crystal	case	functional	remark	result
amorphous Al2O3 with 7.2 OH per nm²	surface O atom (bonded to H and Al, and to B of the adsorbate; 0.2 Å below the adsorbate-free surface's top heavy atom) beside intact adsorbed BH3, coverage 0.90 per nm²	r2SCAN+rVV10	one small patch, and a learned potential made the glass; the surface is metastable, as it has a lower form; a bond of the surface opens	bond distance R(O–H) 0.96 Å; bond distance R(O–Al) 1.82 Å; interatomic distance of the O-B bond (substrate to adsorbate) 1.58 Å
amorphous SiO2 with 4.1 OH per nm²	O atom (in C4H11O3Si; bonded to H and Si; donating an H bond to O) of the adsorbed product of the step O-Si(OEt)3* + H2O → O-Si(OH)(OEt)2* + EtOH (earlier: Si(OEt)4 binds at O-H and loses OEt as EtOH), coverage 0.69 per nm²	r2SCAN+rVV10	one small patch, and a learned potential made the glass; the surface is metastable, as it has a lower form; the product may have lower forms	bond distance R(O–H) 0.97 Å; bond distance R(O–Si) 1.61 Å; d(H···O) of the donated H-bond 1.91 Å; height z (z = 0 at the top heavy atom of the adsorbate-free surface) 0.9 Å
non-crystalline InGaZnO4 carrying 6.9 OH per nm² of surface	O atom (bonded to H and C; accepting an H bond from O, donating an H bond to O) of intact adsorbed HCOOH, θ = 0.86 nm⁻²	r2SCAN+rVV10	one small patch, and a learned potential made the glass; the surface is metastable, as it has a lower form	bond distance R(O–H) 1.12 Å; bond distance R(O–C) 1.28 Å; H···A contact length of the accepted hydrogen bond (D = O) 2.27 Å; d(H···O) of the donated H-bond 1.30 Å; height z (z = 0 at the top heavy atom of the adsorbate-free surface) 0.3 Å
non-crystalline HfO2 carrying 6.7 OH per nm² of surface	surface O atom (bonded to H and Hf, and to Sn of the adsorbate; donating an H bond to O; level with the adsorbate-free surface's top heavy atom) beside intact adsorbed Sn(NMe2)4, θ = 0.84 nm⁻²	r2SCAN+rVV10	one small patch, and a learned potential made the glass; at best metastable, as a reacted form is lower; a bond of the surface opens	bond distance R(O–H) 1.00 Å; bond distance R(O–Hf) 2.09 Å; interatomic distance of the O-Sn bond (substrate to adsorbate) 2.13 Å; d(H···O) of the donated H-bond 1.58 Å
Si(100)-(2×1):F with F–Si–Si–F dimers	O atom (in OH; bonded to H, and to Si of the surface; accepting an H bond from O) of reacted H2O2 (split into 2 × OH (on Si)), θ = 0.85 nm⁻²	r2SCAN+rVV10	other products may be lower	bond distance R(O–H) 0.96 Å; adsorbate–substrate bond distance d(O–Si) 1.65 Å; H···A contact length of the accepted hydrogen bond (D = O) 1.69 Å; height z (z = 0 at the top heavy atom of the adsorbate-free surface) 0.0 Å
ZnO(0001) (wurtzite, hydroxylated, 5.6 bridging OH/nm²)	surface O atom (bonded to H and 2 Zn; accepting an H bond from N; 0.3 Å above the adsorbate-free surface's top heavy atom; one of 2 alike) beside intact adsorbed aniline, θ = 0.92 nm⁻²	r2SCAN+rVV10	the slab has an unscreened polarization field; a bond of the surface opens	bond distance R(O–H) 0.96 Å; smallest bond length d(O–Zn) 2.08 Å; longest O–Zn bond length 2.12 Å; H···A contact length of the accepted hydrogen bond (D = N) 1.93 Å